r2SCAN gives Hf2ZrB4 (Immm, No. 71) a density of 9.90 g/cm³, an energy above competing phases of 19 meV/atom, a cohesive energy of 7.08 eV/atom and a states at Fermi level of 0.24 per eV per atom.
anisotropic Eliashberg theory in r²SCAN predicts that Ti4CP3 (P-3m1, No. 164) (spin-orbit: if heavy) has a superconducting temperature by anisotropic Eliashberg theory in r2SCAN, with any correction for spin-orbit coupling of 0.0 K.
r²SCAN+rVV10, from the Fermi surface predicts that YBeSi2 (Cmcm, No. 63) has a mean plasma frequency of 5.12 eV.
r2SCAN gives Li4Zr3S8 (R-3m, No. 166) an electronic permittivity of 6.36, a lowest optical vibration at Γ of 57 cm⁻¹, a highest vibration at Γ, with the longitudinal shift of 486 cm⁻¹, a lowest polar vibration of 62 cm⁻¹ and a static birefringence of 3.60.
r²SCAN, for the best-conducting or the mean polarisation predicts that Hf8C5 (R-3m, No. 166) (remark: above a zero of ε1 at 1.05 eV that is too damped to count) has an energy of the lowest plasmon for the best-conducting or the mean polarisation of 20.62 eV.
r²SCAN+rVV10 gives BiTiSe2 (R-3m, No. 166) (remark: the magnetic order is undecided) a net moment of 0.0 μB per atom.
r²SCAN+rVV10 gives CdZnSi2As4 (I-4, No. 82) a density of 4.94 g/cm³, an energy above competing phases of 11 meV/atom and a cohesive energy of 3.33 eV/atom.
r2SCAN predicts that ScS (P-6m2) has a bulk modulus of 105 GPa.
r2SCAN gives La4NiOs6Pt (R-3m, No. 166) a shear modulus of 40.9 GPa and a Young's modulus of 114 GPa.
r2SCAN predicts that monoclinic NaSbS2 (111) (C2/c, No. 15) has a surface energy of 0.3 J/m².
r²SCAN+rVV10 gives Pb2GeTeSe2 (P3m1) a volume of 28 Å³ per atom.
r²SCAN+U predicts that TiVSiO6 (P4_2nm, No. 102) has an energy above competing phases of 77 meV/atom.